KOs2P2 (I4/mmm) / r2SCAN+rVV10 / magnetization M: 0.00 μB/atom
Li2CrO3 (C2/c), gap: own, wavelength: 589, thickness: 500 / r2SCAN+U / computed absorption onset relative to the band gap: 0.39 eV / computed Kane energy EP of the lowest direct interband transition: 0.00 eV / n(589 nm): 2.24 / Δn(589 nm): 0.384